DFT results

formula	space group	case	functional	density of states within about 0.2 eV of the Fermi energy [states/eV per atom]
Si₃CSn₂	Imm2	-1.5% biaxial strain in the (100) plane	rVV10	0.130